Calculated properties

Formula, Symmetry, Case, Method, Work function Φ [eV]
cubic Nb₆PdPt(221), "Pm-3, no. 200", -, r²SCAN, 3.92
hexagonal Zr₆PtSb₂(10-10), "P-62m, no. 189", -, r²SCAN, 3.94
monoclinic KAg₂Te₂(11-2), "P2₁/m, no. 11", -, r2SCAN+rVV10, 4.62
L10 NiPt, P4/mmm, (100) surface, r²SCAN, 4.74
hexagonal LaPd₅(11-21), "P6/mmm, no. 191", -, r²SCAN, 4.31
hexagonal Ta₅Si₃N(10-11), "P6₃/mcm, no. 193", -, r²SCAN, 4.05
orthorhombic InAsSe(170), "Cmcm, no. 63", -, r2SCAN+rVV10, 5.41
B2 YRh(211), -, -, LDA, 3.46
LiSc3Pt4, P4/mmm, (001) surface, r2SCAN+rVV10, 3.12
Ti3GaC, Cmcm, (010) surface, GGA-PBEsol, 4.14
Ti₃SnC₂ MAX phase(0001), -, -, r2SCAN+rVV10, 4.92
tetragonal CaRhGe₃(100), "I4mm, no. 107", -, r²SCAN, 4.05